orthorhombic Pt-Ni compound PtNi2 (#71), (100) surface, d_slab = 6.7 Å
functional: SevenNet-l3i5 (machine-learned potential)
surface formation energy: 2.56 J m⁻²